First-principles data

According to DFT (r2SCAN), Nb3TaMo4 in P4/mmm has a density of states within about 0.2 eV of the Fermi level of 0.624 states/eV per atom, a shear modulus (Hill average) of 77.38 GPa, a Young's modulus (Hill average) of 208.6 GPa, an elastic constant C11 of 397.5 GPa, an elastic constant C12 of 145.5 GPa and an elastic constant C13 of 143.8 GPa. According to hybrid DFT (HSE06), Fe3PtNi4 in C2/m (-4.5% biaxial strain in the (010) plane) has a density of states within about 0.2 eV of the Fermi level of 0.249 states/eV per atom, a spin polarisation near the Fermi level of -25.69 % and a largest spin moment on one atom of 3.351 μB.